{"compound": "bixbyite In2O3", "system": "nitrogen incorporated on the oxygen sublattice, most stable configuration of each charge state", "method": "DFT-HSE06", "remark": "not checked against measurements", "charge-state +2 relaxation volume, Fermi level pinned to the valence band edge [Å3]": 6.9, "relaxation volume at charge +2, Fermi level at the bottom of the conduction band [Å3]": 18.8}
{"compound": "the reaction Ni(iPr-amd)2* → Ni(iPr-amd)* + iPr-amd* on Al/Ni-terminated NiAl(110)", "system": "iPr-amd: N,N'-diisopropylacetamidinate", "method": "harmonic transition-state theory on rev-vdW-DF2", "remark": "this method missed its lab check on barriers; the barrier may be far too high, as the path may not begin at the reactant's lowest pose; only an estimate, as no saddle converged", "log10 kf(200 °C) in s⁻¹": 3.4, "log10 kf(300 °C) in s⁻¹": 5.1, "log10 kf(400 °C) in s⁻¹": 6.4, "base-10 logarithm of the per-site reverse rate constant in s⁻¹ at 300 °C and unit coverages": -8.5, "log10 γ at 300 °C, γ = reaction probability per gas-surface collision": 0.0}
{"compound": "dissociation of an isolated GaCl2I molecule into GaCl2 and I⁻ upon capture of a free electron", "method": "B2GP-PLYP-D3(BJ)//ωB97X-D3(BJ)", "remark": "not checked against measurements", "thermodynamic energy threshold E_thr at 0 K [eV]": 0.03}
{"compound": "CuCl2 (bulk)", "space_group": "C2/m", "system": "etch reaction CuCl2(s) + Hhfac(g) → CuCl(hfac)(g) + HCl(g)", "method": "RPBE//r²SCAN+rVV10", "remark": "only r2SCAN+rVV10 has a lab check's verdict", "overall reaction energy per atom removed [eV]": 0.49}